DFT results

SrRhPdBi2 (P21/m), (100) surface, ending in Bi over SrPdBi by r²SCAN+rVV10 => vacuum work function 3.93 eV
WMoS4 (Cmm2), S on W's site by r²SCAN+rVV10 with HSE06 band edges => no-phonon line energy for electron trapping by the defect in charge state 0 0.78 eV, E$_{rel}$ (e⁻ capture at q = 0) 0.04 eV, PL band maximum ħω_max for radiative capture of a CBM electron in charge state 0 0.75 eV, emission linewidth at room temperature for electron capture by the 0 charge state 0.10 eV
Zn$_{2}$CaSb$_{2}$ (P$\bar{3}$m1, #164), C replacing Sb, at the chemical potential limit most favorable to the defect by r²SCAN+rVV10 with HSE06 band edges => formation energy ΔE$_{f}$ with the Fermi level at the center of the bandgap 2.33 eV
alpha-quartz silicon dioxide (P3$_{2}$21, #154), As replacing Si complexed with N replacing O by DFT-HSE06 (remark: the host may rearrange around As_Si–N_O(-2)) => pairing energy (As$_\text{Si}$[-] + N$_\text{O}$[-] → (As$_\text{Si}$–N$_\text{O}$)[2-], positive if bound) -0.44 eV
CrNb$_{3}$B$_{7}$(113) (Cmcm, #63), outermost layer B, subsurface NbCrB$_{4}$ by DFT-r2SCAN => perpendicular relaxation of the outermost boron atoms away from the slab's central plane -0.04 Å
ScLa$_{3}$O$_{6}$(01$\bar{1}$2) (R$\bar{3}$, #148), outermost layer O (out of LaO$_{2}$), subsurface LaO (out of LaO$_{2}$) and La, from the bulk band edges by DFT-r2SCAN => VBM depth below vacuum 5.56 eV
C$_{6}$H$_{4}$Cl$_{2}$CuN$_{2}$S(001) (P2$_{1}$/m, #11), outermost layer 2 H, subsurface a half layer of C and C$_{2}$H$_{2}$, from the bulk band edges by r²SCAN+rVV10 => VBM depth below vacuum 5.26 eV
TbOCl (terbium oxychloride) (P4/nmm, #129), (001) facet, outermost layer Cl, subsurface Tb by DFT-r2SCAN => perpendicular relaxation of the outermost chlorine atoms away from the slab's central plane 0.09 Å